Calculated properties

ZrV2O5 (Cmcm) by HSE06 → net magnetization 0.00 μ_B/atom
Mn3InAl5 (P4/nmm) by r²SCAN → maximum magnetic moment on an individual atom 3.26 μ_B, energy of the lowest non-ferromagnetic order relative to the ferromagnetic state -28 meV per magnetic atom
VPdZn6 (P4/mmm) by PBEsol → net magnetization 0.00 μ_B/atom
rock-salt yttrium phosphide by r²SCAN+rVV10 → formation energy -1.89 eV atom⁻¹ [measured: formation enthalpy -1.6 eV/atom (NaCl type)]
K2GeSi3O9 (P63/m) by r²SCAN → calculated electronic band gap 5.16 eV
MgZr2O5 (C2/m) by r²SCAN → net magnetization 0.00 μ_B/atom
ordered Ga0.8Al0.2As (R3m) by r²SCAN → mass density 4.96 g/cm³, ΔE vs. competing phases 1 meV/atom, cohesive energy 3.42 eV atom⁻¹
LaAl2 (lanthanum dialuminide) (I41/amd) by r²SCAN → net magnetization 0.00 μ_B/atom
Ti2VN3 (Immm) by r²SCAN → shear elastic modulus 187 GPa, E 459 GPa
YAgTa2Te6 (P-1) by r²SCAN+rVV10 → V/N 28.6 Å^3/atom
CrWF7 (C2221) by r²SCAN+U+rVV10 → maximum magnetic moment on an individual atom 2.37 μ_B, saturation magnetisation μ_0M_s 0.00 T, energy of the lowest non-ferromagnetic order relative to the ferromagnetic state -20 meV per magnetic atom
FeSnO(BO3) (Pnma) by r²SCAN+U+rVV10 → maximum magnetic moment on an individual atom 3.97 μ_B, saturation magnetisation μ_0M_s 0.00 T, energy of the lowest non-ferromagnetic order relative to the ferromagnetic state -26 meV per magnetic atom
SrLa4Ni2N5 (I4/mmm), double counting: fixed, bands: pbesol, kelvin: 600 by PBEsol+DMFT at 600 K with a fixed double counting, paramagnetic → calculated paramagnetic-phase band gap from dynamical mean-field theory 0.0 eV, DFT+DMFT mass enhancement factor 1.81, Sommerfeld coefficient γ per formula unit from DMFT 29.5 mJ/(mol K²), DMFT long-time local moment along one axis in the paramagnetic state, maximum over sites 0.38 μ_B, largest instantaneous local magnetic moment along one axis from DMFT 1.10 μ_B
CaCoCrVSe6 (Cm) by r²SCAN (remark: the magnetic order is undecided) → abs(P(E_F)) 45 %
Ag3GaI4 (Cm), compare: mixture by RPBE → E_g (RPBE) 2.42 eV
Ti2Nb3C (P-1) by r²SCAN → formation energy -0.35 eV atom⁻¹
RuV2O7 (Fmmm) by r²SCAN+rVV10 → net magnetization 0.00 μ_B/atom
Tb2FeNiSi2 (Pmn21) by r²SCAN → mass density 7.74 g/cm³, ΔE vs. competing phases 44 meV/atom, N(E_F) 0.47 per eV per atom
Ba3LaCuAs4 (Pm) by r²SCAN → V/N 31.6 Å^3/atom
In12P10S3 (Cc) by HSE06 → calculated electronic band gap 1.54 eV
Ga2Ge3N4 (P21) by r²SCAN → net magnetization 0.00 μ_B/atom
Gd4MgMnCr2O12 (P-1) by r²SCAN+U (remark: the magnetic order is undecided) → net magnetization 0.00 μ_B/atom
chalcopyrite cadmium silicon arsenide (110) by r²SCAN → surface energy σ 0.62 J/m²
InGeRuO6 (P312) by HSE06 → calculated direct gap E_g^dir 2.25 eV